Computed values

* 180° polarization domain wall on the (100) plane of orthorhombic ZrO2 (space group No. 29, Pca2_1), with the tetragonal pattern kept and the polar layers shifted by half a cell: r2SCAN meta-GGA (remark: not checked against measurements; the wall didn't survive in r2SCAN+rVV10) EDW 334.8 mJ/m², coherent domain-wall motion barrier per step, with O kept in its cation tetrahedron 5.8 mJ/m²
* a-In–Ga–Zn–O with cation ratio In:Ga:Zn = 1:1:4, In atom (bonded to 6 O; 3.76 Å from the defect) at an O vacancy holding one H (charge -1; as H on metal; the missing O was bonded to 1 In and 3 Zn; nearest metals Zn at 1.6 Å, Zn at 1.8 Å, In at 2.0 Å, Zn at 2.1 Å and Zn at 3.5 Å): HSE06 on r2SCAN geometries (remark: such values missed their lab check, which had only other elements; a learned potential made the glass; it may ionize in a larger cell; metals trap two of the electrons, and in HSE06 such forms are almost never as stable as charge +1) nuclear quadrupole interaction constant C_Q(¹¹⁵In) 192 MHz
* *Al(CH3CH(CH2)CH3)3 + *ScBr3 → *Al(CH3CH(CH2)CH3)3Br + *ScBr2 step over the Al–Sc-terminated Al3Sc (111) facet: optB88-vdW//rev-vdW-DF2 (remark: the same calculation in rev-vdW-DF2 missed its lab check; no saddle was found on the path) energy barrier of the proposed pathway from the isolated adsorbed reactants 1.19 eV
* gas-phase dissociative ionization e⁻ + SnH(NMe2) → SnH + NMe2⁺ + 2 e⁻: CCSD(T)//ωB97X-D3(BJ) (remark: not checked against measurements; a ground state's spin is unsure; the ion is taken intact, though it has a lower isomer) thermochemical threshold at 0 K 11.73 eV
* neutral Sc atom interacting with a neutral Ba atom in vacuum, most stable electronic state found, E = 0 for the dissociated atoms: scalar-relativistic Hartree-Fock (remark: not checked against measurements) pair potential V(r) at r = 1.2 Å 91.06 eV, pair potential V(r) at r = 1.3 Å 64.20 eV, pair potential V(r) at r = 1.4 Å 46.30 eV, pair potential V(r) at r = 1.5 Å 33.87 eV, pair potential V(r) at r = 1.6 Å 24.63 eV, pair potential V(r) at r = 1.8 Å 13.23 eV
* metathesis reaction TaBr5 + Si2H6 → TaHBr4 + SiH3SiH2Br in the gas phase: PW6B95-D3(BJ)//ωB97X-D3(BJ) (remark: not checked against measurements) ΔH_rxn at 298 K 34.0 kJ mol⁻¹
* tungsten disilicide (WSi2) (I4/mmm), off-center O on the W site: PBEsol + defect scattering theory (remark: not checked against measurements; only the initial slope, as a whole at.% may add far less) direction-averaged residual resistivity per atomic percent in the dilute limit 72.0 μΩ cm per at.%
* surface reaction BHN(C(CH3)(NCH3))(CH3)(ads) → Me-amd(ads) + BH(ads) on Ru(0001), Me-amd: N,N'-dimethylacetamidinate: optB88-vdW//rev-vdW-DF2 (remark: not checked against measurements) reaction energy relative to isolated adsorbed species, without coadsorbate interactions 0.59 eV
* amorphous HfO2 surface with an OH density of 6.7 nm⁻², reaction O-H* + HfCp2Cl2 → O-Hf(C5H5)2Cl* + HCl (HfCp2Cl2 = dichlorobis(cyclopentadienyl)hafnium) at a full inhibitor layer of acetic acid (bound by AcOH + OH* → C2H3O2* + H2O; 6.7 per nm²), less one molecule per cell,, cell footprint 1.19 nm², gas pressure set to 10 Pa: transition-state theory on optB88-vdW//r2SCAN+rVV10 (remark: not checked against measurements; a lower path may exist; a surface atom is drawn up, over an unknown barrier; an unconfirmed saddle; one patch of a glass that a learned potential made; with estimated vibrations) log10(net TOF / s⁻¹) at 150 °C, without competing reactions -11.9, log10(net TOF / s⁻¹) at 250 °C, without competing reactions -9.7, log10(net TOF / s⁻¹) at 350 °C, without competing reactions -8.2
* a-In–Ga–Zn–O with cation ratio In:Ga:Zn = 5:1:3, O atom (bonded to 2 In and 2 Zn; 3.74 Å from the defect) at an O vacancy holding one H (charge -1; as H on metal; the missing O was bonded to 1 Ga and 2 Zn; nearest metals In at 1.6 Å, In at 1.8 Å, Zn at 1.9 Å, Zn at 3.5 Å and In at 3.6 Å): LAK on r2SCAN geometries (remark: such values missed their lab check; a learned potential made the glass; it may ionize in a larger cell; metals trap two of the electrons, and in HSE06 such forms are almost never as stable as charge +1) oxygen-17 quadrupolar coupling C_Q -1.62 MHz
* GaP (F-43m), Lomer edge dislocation, Burgers vector 1/2⟨110⟩, line along ⟨110⟩, glide plane (001), core structure: 5/7 ring, dipole array with cores 19 Å apart: r2SCAN meta-GGA (remark: not checked against measurements; the crystal between the cell's cores is strongly sheared) θ_min at the Ga core 99 deg, largest bond angle in the Ga core 133 deg, minimum Voronoi atomic volume deviation from the bulk value in the Ga dislocation core -10.6 %, maximum change in atomic Voronoi volume relative to bulk at the Ga core 24.3 %
* neutral Be atom interacting with a neutral As atom in vacuum, most stable electronic state found, E = 0 for the dissociated atoms: scalar-relativistic MP2 (remark: not checked against measurements) pair potential V(r) at r = 0.1 Å 9244.6 eV, pair potential V(r) at r = 0.125 Å 6417.4 eV, pair potential V(r) at r = 0.15 Å 4645.4 eV, pair potential V(r) at r = 0.2 Å 2640.5 eV, pair potential V(r) at r = 0.25 Å 1637.9 eV, pair potential V(r) at r = 0.3 Å 1093.9 eV
* the aqueous equilibrium [Cu(C2H3N3)(OH)] + C2H2N3⁻ ⇌ [Cu(C2H2N3)2]⁻ + H2O, ligand, in any protonation state: 1,2,4-triazole: ωB97M-V/SMD//B3LYP-D4 with no outer waters (remark: this method missed its lab check; the method's mean absolute error on like measurements is 8.1 log units) log stability constant (log₁₀ K) at 25 °C 10.7, standard free energy of reaction (ΔG°_r, 25 °C) -61.3 kJ mol⁻¹
* amorphous carbon-doped silicon oxide (SiCOH) with a methyl/Si molar ratio of unity (represented by Si22C22O33H66), reaction Si-CH3 + HCl → Si-Cl + CH4 of one molecule with one Si-CH3 bond, transition-state geometry for breaking one typical 1.84 Å bond joining the target Si (neighbors: 3 O, 1 C) to the leaving C (neighbors: 3 H, 1 Si, angles to this bond 109°, 112° and 112°): r2SCAN+rVV10 (remark: the glass is a bond-switching model) Bader atomic charge Q of the attacked silicon centre 3.16 e, AIM charge on the departing carbon atom -0.40 e, Bader effective charge of the Cl atom originating from the molecule -0.70 e, transferred-H Bader charge 0.05 e
* an extra Ru atom in hydrogenated amorphous silicon carbonitride (SiCN:H) with 21% H, charge +4, mean over cells' lowest sites: r2SCAN meta-GGA (remark: this method missed its lab check; the glass is a bond-switching model; the guest binds to a flaw of the glass in some cells; charge or spin leaves the guest in some cells) first-neighbour distance of the Ru atom 1.81 Å
* bond scission in a free RuCl3(OH) molecule to form RuCl3 and OH: CCSD(T)//ωB97X-D3(BJ) (remark: not checked against measurements; some of this molecule's thresholds have a large triples correction) BDE(0 K) 2.66 eV
* surface reaction NH(ads) → H(ads) + N(ads) on Rh(111): harmonic transition-state theory on r2SCAN+rVV10//rev-vdW-DF2 (remark: the same calculation in rev-vdW-DF2 missed its lab check on barriers; the slab's lower magnetic state isn't used) log10 of the rate constant of the forward reaction in s⁻¹ at 200 °C 2.2, log10 of the rate constant of the forward reaction in s⁻¹ at 300 °C 4.2, log10 of the rate constant of the forward reaction in s⁻¹ at 400 °C 5.6, log10 of the reverse rate constant in s⁻¹ at 300 °C, per site at unit coverages 3.0
* HfCp(NMe2)3 adsorbed on Si(111), with one CH3 on each top Si atom, non-dissociative adsorption, θ = 0.87 nm⁻²: RPBE-D3//r2SCAN+rVV10 (remark: not checked against measurements) ΔE_ads (negative means binding) -0.54 eV
* pristine Mo(110), reaction Hf(MeCp)2Me(OMe) → Hf(MeCp)2Me* + OMe* (Hf(MeCp)2Me(OMe) = methoxo(methyl)bis(methylcyclopentadienyl)hafnium), supercell area of 1.12 nm²: rev-vdW-DF2//r2SCAN+rVV10 (remark: r2SCAN+rVV10 missed its lab check on barriers; a higher saddle may lie on the way; crowded by its periodic images) ETS relative to the separated reactants -1.76 eV
* the gas-phase dissociative electron attachment e⁻ + GaMe2(OSiH3) → GaMe(OSiH3)⁻ + CH3: CCSD(T)//ωB97X-D3(BJ) (remark: not checked against measurements) thermochemical threshold at 0 K 1.46 eV
* bare GaN(10-10) slab with one In replacing the nearest like top-layer atom that is not bonded to the active site, reaction Ga(CH3)3(g) → Ga(CH3)2* + CH3* (dissociative adsorption; Ga(CH3)2 goes to the N atom and CH3 to the Ga atom) at two bonded surface atoms (bare Ga and bare N), surface supercell of 1.32 nm²: ωB97M-V//r2SCAN+rVV10 (remark: r2SCAN+rVV10 missed its lab check on barriers) Ea (relative to the adsorbed state) 0.04 eV, ETS relative to separated reactants -1.74 eV, reverse barrier height Eb,rev 0.89 eV
* fluorite calcium fluoride, B_Ca, growth conditions chosen to minimise the dopant's formation energy, chemical potentials of 0 eV (B) and -4.27 eV (Ca) referenced to the elements: r2SCAN with HSE06 band edges (remark: not checked against measurements) charge-state +1 formation energy (EF at the VB maximum) -3.34 eV, charge-state -1 formation energy (EF at the VB maximum) 10.95 eV, charge-state -2 formation energy (EF at the VB maximum) 19.26 eV, E_form (EF at midgap) 1.39 eV
* gas-phase dissociative ionization e⁻ + Si(NMe2)2(NEtMe) → Si(NMe2)2 + NEtMe⁺ (rearranged) + 2 e⁻: ωB97M-V//ωB97X-D3(BJ) (remark: not checked against measurements) thermochemical threshold at 0 K 7.05 eV
* a regular Si-Si bond near the interface of Si4O5N2 on Si(001), 1.0 Å into the Si from interface 1, total charge 0, reaction: Si-Si + H2O → Si-OH + H-Si: r2SCAN+rVV10 + transition-state theory with a kT/h prefactor (remark: one path at one site in one model; not checked against measurements) log10 of the forward rate constant (s⁻¹) from the ZPE-corrected barrier at 125 °C -11.1, log10 of the forward rate constant (s⁻¹) from the ZPE-corrected barrier at 400 °C -1.1, log10(k_reverse [s⁻¹]) at 125 °C, incl. ZPE -9.3, log10(k_reverse [s⁻¹]) at 400 °C, incl. ZPE 0.0
* gaseous IrHCl2, name: dichlorohydridoiridium: binary-encounter-Bethe (BEB) theory on Hartree-Fock orbitals with an ωB97M-V threshold (remark: not checked against measurements; Hartree-Fock's electronic state may differ from DFT's) σ_max (total electron-impact ionization) 11.3 Å², electron impact energy at maximum σ_ion 74 eV
* a-In–Ga–Zn–O with cation ratio In:Ga:Zn = 2:1:1, In atom (with a share of the trapped electrons; neighbours O at 2.16, 2.21, 2.22 and 2.34 Å; nearest metal In at 2.83 Å; 3.59 Å from the defect) at interstitial H (charge -1; as a hydroxyl; nearest metals Zn at 2.3 Å, In at 2.6 Å, In at 2.7 Å, In at 3.0 Å and In at 3.0 Å): r2SCAN meta-GGA (remark: not checked against measurements; a learned potential made the glass; it may ionize in a larger cell; metals trap two of the electrons, and in HSE06 such forms are almost never as stable as charge +1; without the cell's charged background, about 0.2 eV higher per unit of positive charge; with the core hole its sign may differ) initial-state ΔBE(In 1s) vs. the In mean in the defect-free film 0.03 eV, defect-induced initial-state shift in the In 1s binding energy of the same atom -0.27 eV
* neutral Ru atom interacting with a neutral Cs atom in vacuum, most stable electronic state found, E = 0 for the dissociated atoms: scalar-relativistic MP2 (remark: not checked against measurements) pair potential V(r) at r = 0.35 Å 9005.4 eV, pair potential V(r) at r = 0.4 Å 6226.1 eV, pair potential V(r) at r = 0.45 Å 4502.1 eV, pair potential V(r) at r = 0.5 Å 3343.1 eV, pair potential V(r) at r = 0.6 Å 1902.4 eV, pair potential V(r) at r = 0.7 Å 1099.6 eV
* reaction Ti(N(CH3)2)4* → Ti(CH3NCH2)(N(CH3)2)3* + H* on Al-terminated Al3Ti(110): rev-vdW-DF2 (remark: this method missed its lab check; the barrier may be too low, as DFT didn't follow the whole path) reaction barrier measured from the adsorbed reactant 1.27 eV, apparent activation energy relative to the gas-phase reactant -0.27 eV
* amorphous ternary oxide containing indium and zinc in a mole ratio of 5 to 1, In atom (bonded to 6 O; to 5 O without the defect; 2.32 Å from the defect) at an O vacancy (charge +2; the missing O was bonded to 4 In; nearest metals In at 2.1 Å, In at 2.2 Å, In at 2.3 Å, In at 2.3 Å and In at 3.4 Å): HSE06 on r2SCAN geometries (remark: such values missed their lab check, which had only other elements; a learned potential made the glass; includes a lasting rearrangement of the glass) nuclear quadrupole interaction constant C_Q(¹¹⁵In) 295 MHz
* the gas-phase reaction Ge(NEtMe)2 → GeH(NEtMe) + MeN=CHMe: transition-state theory on r2SCAN-D4//PBE0-D3(BJ) (remark: not checked against measurements) log10[k∞(200 °C)/s⁻¹] -1.2, log10[k∞(300 °C)/s⁻¹] 1.5, log10[k∞(400 °C)/s⁻¹] 3.3
* neutral Li atom interacting with a neutral Ba atom in vacuum, lowest-lying state found, unrestricted orbitals: scalar-relativistic LDA (remark: unlike r2SCAN's) Nα − Nβ at R = 0.5 Å 1, Nα − Nβ at R = 2.4 Å 1
* SiBrCl3* → SiCl3* + Br* on the Si-terminated TaSi2(10-12) surface: optB88-vdW//rev-vdW-DF2 (remark: not checked against measurements) reaction energy relative to isolated adsorbed species, without coadsorbate interactions -1.12 eV